## Y₇CoI₁₂ in R-3, neutral point defect V_Y (6-fold site), 40-atom cell
r2SCAN results
total spin magnetic moment of the cell: 3 μ_B
largest local spin magnetic moment μ_spin: 0.611 μ_B

## Cr₂PdTe₆, neutral point defect V_Te in a sheet, 36-atom cell
PBEsol results
remark: doubtful: the moment doesn't fit the electron count, so bands are partly filled on this k-mesh
total spin magnetic moment of the cell: 19.74 μ_B
largest local spin magnetic moment μ_spin: 2.768 μ_B

## Cs₂LiTlCl₆ in Fm-3m, neutral point defect V_Cs, 30-atom cell
HSE06 results
remark: doubtful
total spin magnetic moment of the cell: 1 μ_B

## ordered InP₀.₃₇₅As₀.₆₂₅ in R3m, neutral point defect V_In (site 5 of 8), 48-atom cell
AM05 results
remark: doubtful
total spin magnetic moment of the cell: 0.940 μ_B

## InGaAl₅P₇ in R3m, neutral point defect V_Al (site 4 of 5), 42-atom cell
LDA results
remark: doubtful
total spin magnetic moment of the cell: 0.989 μ_B

## CuBC₄N₄ in P-43m, point defect Ga_C, 1 in 16
PBEsol+SOC results
total spin magnetic moment of the cell: 0.998 μ_B
largest local spin magnetic moment μ_spin: 0.365 μ_B
largest orbital moment magnitude on any atom: 0.036 μ_B

## AlVO₄ in F-43m, point defect P_O, 1 in 16
PBEsol results
total spin magnetic moment of the cell: 1 μ_B
largest local spin magnetic moment μ_spin: 0.431 μ_B

## Te₄O₉ in R-3, point defect Nb_Te (6-fold site), 1 in 8
r2SCAN results
remark: doubtful
total spin magnetic moment of the cell: 0.407 μ_B
largest local spin magnetic moment μ_spin: 0.027 μ_B

## chalcopyrite CuInS₂, point defect Zr_In, 1 in 8
PBEsol results
remark: doubtful: the moment doesn't fit the electron count, so bands are partly filled on this k-mesh
total spin magnetic moment of the cell: 0.778 μ_B
largest local spin magnetic moment μ_spin: 0.290 μ_B

## ilmenite CdSnO3 in R-3, Bi substituting for Sn, 1 in 8
r2SCAN results
total spin magnetic moment of the cell: 0.926 μ_B
largest local spin magnetic moment μ_spin: 0.144 μ_B

## BaZrAs₂O₈ in C2/m, point defect Sn_As, 1 in 8
PBEsol results
total spin magnetic moment of the cell: 1 μ_B
largest local spin magnetic moment μ_spin: 0.570 μ_B

## CdCN₂ in R-3m, point defect Mo_Cd, 1 in 8
r2SCAN results
remark: doubtful: the moment doesn't fit the electron count, so bands are partly filled on this k-mesh
total spin magnetic moment of the cell: 2.156 μ_B
largest local spin magnetic moment μ_spin: 1.764 μ_B

## SrPb₃Ti₄O₁₂ in Amm2, point defect Al_Pb (site 1 of 3), 1 in 6
v2-sregTM results
remark: doubtful: the moment doesn't fit the electron count, so bands are partly filled on this k-mesh
total spin magnetic moment of the cell: 0.785 μ_B
largest local spin magnetic moment μ_spin: 0.188 μ_B

## CaMg₂MnSe₄ in Fmmm, neutral point defect V_Ca, 32-atom cell
MS0 results
total spin magnetic moment of the cell: 0.000 μ_B
largest local spin magnetic moment μ_spin: 4.384 μ_B

## RbNa₂H₃ in Immm, neutral point defect Hᵢ, 30-atom cell
r2SCAN results
total spin magnetic moment of the cell: 1 μ_B
largest local spin magnetic moment μ_spin: 0.050 μ_B

## La₂LuScO₆ in P-6m2, point defect F_O (next to 3 Lu), 1 in 24
r2SCAN results
total spin magnetic moment of the cell: 1 μ_B
largest local spin magnetic moment μ_spin: 0.051 μ_B

## Zr₃S₂Se₄ in P3m1, point defect Br_Se (site 4 of 4), 1 in 16
r2SCAN+rVV10 results
remark: doubtful
total spin magnetic moment of the cell: 0.285 μ_B
largest local spin magnetic moment μ_spin: 0.044 μ_B

## diamond (C), point defect Ga_C, 1 in 54
PBEsol results
remark: doubtful
total spin magnetic moment of the cell: 0.407 μ_B
largest local spin magnetic moment μ_spin: 0.071 μ_B

## Ag2BiAlS4 in Pmn21, P substituting for S (site 1 of 3), 6.25% P
r2SCAN+D4 results
total spin magnetic moment of the cell: 1 μ_B
largest local spin magnetic moment μ_spin: 0.219 μ_B

## Na2TlInS4 in P2/m, neutral Na vacancy (site 2 of 2), 32-atom cell
rVV10 results
remark: doubtful: the moment doesn't fit the electron count, so bands are partly filled on this k-mesh
total spin magnetic moment of the cell: 0.670 μ_B
largest local spin magnetic moment μ_spin: 0.044 μ_B

## Ba₆Ni₂SiO₇ in P1, middle pair
r2SCAN+rVV10 results
total spin magnetic moment of the cell: 6 μ_B
largest local spin magnetic moment μ_spin: 1.432 μ_B

## ordered In₀.₁₂₅Ga₀.₅Al₀.₃₇₅N in P3m1, neutral point defect V_Al (site 1 of 3), 48-atom cell
r2SCAN results
total spin magnetic moment of the cell: 2.909 μ_B
largest local spin magnetic moment μ_spin: 0.494 μ_B

## Mg₂SiO₄ in P-3m1, point defect Mn_Si, 1 in 6
PBEsol+U results
total spin magnetic moment of the cell: 3 μ_B
largest local spin magnetic moment μ_spin: 2.957 μ_B

## Sc4HfTiO10 in Cm, neutral Sc vacancy (site 3 of 4), 48-atom cell
WC results
total spin magnetic moment of the cell: 3 μ_B
largest local spin magnetic moment μ_spin: 0.665 μ_B

## ordered AlP₀.₂₅As₀.₂₅Sb₀.₅ in I-4, neutral point defect V_As, 40-atom cell
r2SCAN+D3(BJ) results
total spin magnetic moment of the cell: 0.994 μ_B
largest local spin magnetic moment μ_spin: 0.059 μ_B

## cubic perovskite TlMnCl₃ in Pm-3m, neutral point defect V_Cl, 30-atom cell
PBEsol results
remark: doubtful
total spin magnetic moment of the cell: 0.000 μ_B
largest local spin magnetic moment μ_spin: 4.169 μ_B

## ordered Hg₀.₅Zn₀.₅O in I-42d, point defect Ag_Hg, 1 in 8
vdW-DF-C09 results
remark: doubtful
total spin magnetic moment of the cell: 0.000 μ_B
largest local spin magnetic moment μ_spin: 0.000 μ_B

## AlBNP in R3m, neutral point defect V_B, 64-atom cell
LDA results
remark: doubtful
total spin magnetic moment of the cell: 0.032 μ_B
largest local spin magnetic moment μ_spin: 0.003 μ_B

## Ba₂CaUO₆ in P2₁/c, neutral point defect V_U, 40-atom cell
PBEsol+U+D3(BJ)-ATM results
total spin magnetic moment of the cell: 6 μ_B
largest local spin magnetic moment μ_spin: 0.936 μ_B

## Cs₂MoOCl₅ in I4mm, point defect S_O, 1 in 4
LDA results
total spin magnetic moment of the cell: 4 μ_B
largest local spin magnetic moment μ_spin: 0.860 μ_B

## Ba₅Cr₅O₁₄ in P-3m1, point defect Mo_Cr (site 3 of 3), 1 in 5
r2SCAN+rVV10 results
remark: not the ground state; doubtful: the run may have ended in a false, metastable or unconverged electronic or spin state
total spin magnetic moment of the cell: 12 μ_B

## Cu2ZnSnSe4 in I-42m, Re substituting for Sn, 1 in 5
r2SCAN results
remark: doubtful: the moment doesn't fit the electron count, so bands are partly filled on this k-mesh
total spin magnetic moment of the cell: 1.101 μ_B
largest local spin magnetic moment μ_spin: 0.617 μ_B